First-principles data

Task: estimate the TASK on r2SCAN geometries result for MgZnO2 (Pmc21) with Ga on 3.12% of the Mg sites (6.6×10²⁰ cm⁻³) (ordered alloy, periodic array of neutral dopants, at the undoped r2SCAN lattice, no spin-orbit coupling) (remark: the same calculation in HSE06 missed its lab check).
Answer: optical mass for E ∥ a in the rigid-band model of the undoped crystal at matched electron density 0.446 m_e, m*_opt along b (rigid-band model of the undoped host at the same electron density) 0.473 m_e and cc component of the optical mass tensor for undoped host bands rigidly filled to the same electron density 0.458 m_e